compound & case & functional & remark & average bond length dav of Zn [Å] & shortest nearest-neighbour bond length at Zn sites [Å] & effective coordination number (ECoN) of Zn & maximum deviation of zinc from its ideal crystallographic position [Å] & average bond length dav of Mg [Å] & shortest nearest-neighbour bond length at Mg sites [Å] \\
\hline
MgO:Zn (rock salt, 2 Zn_Mg in 16 f.u.) & one quasi-random cell, stress-free, space group Fmmm & r²SCAN+rVV10 & not checked against measurements & 2.124 & 2.120 & 6 & 0.01 & 2.094 & 2.072 \\